Calculated properties

Crystal	System	Method	Remark	Transition level above valence band of In0.5Ga0.5As (0/-1) [eV]
an As dangling bond (backed by one As, one Ga and one In) with added NH2 near the interface of Al2O3 on As-terminated In0.5Ga0.5As(001)	1.3 Å into the In0.5Ga0.5As from interface 2, the lower As-terminated (001) face of In0.5Ga0.5As against Al2O3	HISS	one site in one model; one charge is only metastable; a lower structure may be missing; the passivant also bonds to other atoms; the defect moves or rebonds away from this site; its depth differs with its charge; the same calculation in HSE06 missed its lab check	0.87